Simulation summary

The etch step Cl2(g) → Cl (on a further Si) + Cl (on a further Si), with the surface's Si-Si and Si-Si parted (the first reaction of Cl2 near the Ge-Si back bond of (*Si)GeCl3) on Si(111) with one H on each top Si atom (1.15 nm^2 surface supercell) was studied in r2SCAN+rVV10 (remark: this method missed its lab check on barriers; another bond may react more easily), where its activation barrier (from the adsorbed state) equals 0.65 eV, its transition-state energy (relative to the separated reactants) equals 0.38 eV, its reverse barrier equals 1.21 eV and its overall barrier (largest rise from any state to a later one) equals 0.65 eV.
Within rev-vdW-DF2//r2SCAN+rVV10, pinacolborane adsorbed on bare Mo(110) (1.12 nm² cell) (remark: this method missed its lab check on desorption) is found to have a molecular adsorption energy (negative if bound) of -1.80 eV.
Within DFT-PBEsol, the bcc Ta(110) / MnP-type NiSi(010) junction (from bottom to top, interface supercell of 11:3 surface cells, strain no more than 0.8%, close-packed rows 7° off those of the crystal before) (remark: the same calculation in r2SCAN missed its lab check; an idealized interface; a lower structure may exist) is found to have a work of adhesion (between the lower Ta and the upper NiSi) of 4.23 J/m².
Within HSE06 on r2SCAN geometries, a Zn atom (bonded to 5 O; to 4 O without the defect; 3.49 Å from the defect) at interstitial H (charge -1; as a hydroxyl; nearest metals Zn at 2.5 Å, Ga at 2.8 Å, In at 2.9 Å, Zn at 3.0 Å and Ga at 3.1 Å) in a-InGaZnO4 (cooling rate 270 K/ps) (remark: such values missed their lab check; a learned potential made the glass; metals trap two of the electrons, and in HSE06 such forms are almost never as stable as charge +1; includes a lasting rearrangement of the glass) is found to have a quadrupole coupling C_Q of ⁶⁷Zn of -19.5 MHz.
TiCp(NMe2)3 adsorbed on hydroxylated α-Al2O3(0001), with 15.3 bridging OH per nm² (molecularly adsorbed at 0.73 per nm²) was studied in ωB97M-V//r2SCAN+rVV10 (remark: not checked against measurements), where its adsorption energy (negative if bound) equals -1.15 eV.
The reaction SiHCl3(g) → SiHCl2* + Cl* (dissociative adsorption) at two neighbouring top atoms (bare Si and bare Si) on 4H-polytype SiC(0001) otherwise covered by H (periodic surface cell, 0.98 nm²) was studied in RPBE//r2SCAN+rVV10 (remark: not checked against measurements; its electronic state is in doubt), where its reaction energy (from the separated reactants to the product) equals -1.75 eV.
Within harmonic transition-state theory on RPBE//rev-vdW-DF2, the H-elimination step cyclo[CH2CH2CH2CH2CH2CH2CH2CH]* → cyclo[CH2CH2CH2CH2CH2CH2CHCH]* + H* on an Ir(211) slab is found to have a log10 of the forward rate constant in s⁻¹ (200 °C) of 12.5, a log10 of the forward rate constant in s⁻¹ (300 °C) of 12.7, a log10 of the forward rate constant in s⁻¹ (400 °C) of 12.8 and a log10 of the backward rate constant in s⁻¹ (300 °C, per site at unit coverages) of 3.0.
Within r2SCAN+rVV10, one N2 molecule on free-standing graphene with a six-atom hole (one ring) whose 6 rim atoms are replaced by N (in its physisorption well on the way out) is found to have a distance of its centre of mass from the sheet's mid-plane of 2.07 Å, a lateral distance of its centre of mass from the defect's centre of 0.08 Å, an acute angle between the molecule's axis and the sheet's normal of 6 degrees, a Bader charge of the molecule of -0.02 e, a shortest distance from the molecule's N to the sheet's N of 3.21 Å and a N-N bond length in the molecule of 1.100 Å.
Within transition-state theory on r2SCAN+rVV10, the reaction Hf(MeCp)2Me(OMe) → Hf(MeCp)2(OMe)* + Me* (Hf(MeCp)2Me(OMe) = methoxo(methyl)bis(methylcyclopentadienyl)hafnium) at a full inhibitor layer of (dimethylamino)trimethylsilane (bound by SiMe3(NMe2) → SiC5H14N* + ½ H2; 1.9 per nm²) on bare Ru(0001) (1.57 nm² cell, gas at 10 Pa) (remark: not checked against measurements; from a constrained structure, not a true saddle; the inhibitors move aside, over an unknown barrier; the top may be a constrained point on the way into the layer; with estimated vibrations) is found to have a log10 of the prefactor of the reaction from the adsorbed state in s⁻¹ (250 °C) of 10.4 and a log10 of the rate constant of the reaction from the adsorbed state in s⁻¹ (250 °C) of -0.1.
A Ga substitutional on B in c-BP (neutral charge state) was studied in HSE06 (partly with r2SCAN force constants) + T-matrix and Boltzmann transport (remark: the same calculation in r2SCAN missed its lab check), where its lattice thermal conductivity at 300 K (1e17 defects/cm³) equals 530 W/(m K), its lattice thermal conductivity at 300 K (1e18 defects/cm³) equals 493 W/(m K), its lattice thermal conductivity at 300 K (1e19 defects/cm³) equals 368 W/(m K), its lattice thermal conductivity at 300 K (1e20 defects/cm³) equals 180 W/(m K) and its lattice thermal conductivity at 300 K (1e21 defects/cm³) equals 61.6 W/(m K).
CH3C(CH2)CH3 adsorbed on Al/Ni-terminated NiAl(110) was studied in optB88-vdW//rev-vdW-DF2 (remark: the same calculation in rev-vdW-DF2 missed its lab check), where its adsorption energy (negative if bound) equals -0.57 eV and its formation energy (against CH4(g) and H2(g)) equals 2.70 eV.
Within r2SCAN+rVV10//rev-vdW-DF2, the decomposition of adsorbed Al(N(CH3)2)2Cl to adsorbed Al(N(CH3)2)2 and adsorbed Cl on γ-TiAl(110) with Al termination (remark: the same calculation in rev-vdW-DF2 missed its lab check; the slab's lower magnetic state isn't used) is found to have an activation barrier from the adsorbed reactant of 0.49 eV and an energy of the transition state relative to the gas-phase reactant of -2.55 eV.
Ga on Zr's site in ZrSiO4 [I41/amd] was studied in r2SCAN with HSE06 band edges (remark: a charge may not be stable; an unsure finite-size correction; the carriers may be the host's own; the host's gap may be too narrow; this method missed its lab check), where its transition level above valence band (-2/-3) equals 6.16 eV and its transition level below conduction band (-2/-3) equals 0.28 eV.
the aqueous cleavage of the In-O bond of In(OH)2(H2O)-OSi(OH)3 (a cluster model of a silicate of In) by F⁻ (3 further explicit waters, etchant at 1 mol/L, a path on which the metal first binds the new group) was studied in ωB97M-V/SMD//B3LYP-D4 (remark: this method missed its lab check; includes the metal's uptake of water; the metal may hold too few waters; forms with a further bridge, which can be much lower, were left out), where its Gibbs energy of the product complex relative to the separated reactants (25 °C) equals -11.4 kJ/mol.
Within r2SCAN+rVV10, AlMe2F adsorbed on α-cristobalite SiO2(101) with 4.9 single silanols per nm² (molecularly adsorbed at 0.61 per nm²) (remark: this method missed its lab check; counts from the monomer, though the vapour can be largely dimers) is found to have an adsorption energy (negative if bound) of -1.60 eV.
Within detailed balance with unit sticking on rev-vdW-DF2, Al(hfac)(CH3)2 adsorbed on Cu(111) (hfac: hexafluoroacetylacetonate) (remark: this method missed its lab check on binding energies) is found to have a log10 of the desorption rate constant in s⁻¹ (200 °C) of 11.8, a log10 of the desorption rate constant in s⁻¹ (300 °C) of 12.7 and a log10 of the desorption rate constant in s⁻¹ (400 °C) of 13.4.